Compound  Case  Theory  Remark  Average bond length for the stretching mode [angstrom]
dehydroxylated α-quartz SiO₂(0001) with a siloxane-bridge termination  band of the antisymmetric Si-C stretch of CH3 bonded to Si (mixed with the rock of CH3 bonded to Si; one mode per cell) at the reacting site after the step SiMe3(NMe2) → SiMe3* + NMe2*, 1.4 nm² cell  GGA-PBEsol  the product may have lower forms  1.867
otherwise H-terminated Si(110)  band of the symmetric Ge-H stretch of GeH3 bonded to Ge (2 modes per cell) at the reacting site after the step Ge2H6(g) → GeH3* + GeH3* (at two bonded surface atoms (bare Ge and bare Ge)), 1.3 nm² cell  GGA-PBEsol  the product may have lower forms  1.539